Co2InSn2Pb (Cmmm) | optB88-vdW (remark: doubtful: it includes the strain energy of another functional's geometry) | energy of mixing ΔE_mix (reference states: CoInSn and CoSnPb, both in space group P4/mbm): 4.046 meV per atom